r2SCAN+rVV10 predicts that the etch step PF3(g) → F (on 1 Ti) + PF2 (on 1 O and 1 Ti) (PF3 breaking its P-F bond) on uncovered (110) surface of TiO₂ in the rutile structure (1.15 nm² cell) (remark: sensitive to the slab's thickness) has a r(F-P) at the TS, bond broken of 2.05 Å and a lower bound on the imaginary-mode wavenumber of the transition state of 207 1/cm.